SnGe [#166] (+3% (0001) biaxial strain) was studied in DFT (PBEsol) (remark: doubtful: the k-mesh, or the interpolation on it, may be too coarse), where its DOS near E_F (about ±0.2 eV) equals 0.072 states/eV per atom.
Within DFT-LDA, NbWS₂Se₂ [#187] (external pressure of 2 GPa) is found to have a DOS near E_F (about ±0.2 eV) of 0.488 states/eV per atom.
TiW₅ [#65] (external pressure of 3 GPa) was studied in r2SCAN meta-GGA, where its DOS near E_F (about ±0.2 eV) equals 0.595 states/eV per atom.
TaSe₂ [#194] (with the lattice vectors of TaS₂) was studied in PBE+D3(BJ), where its DOS near E_F (about ±0.2 eV) equals 0.641 states/eV per atom.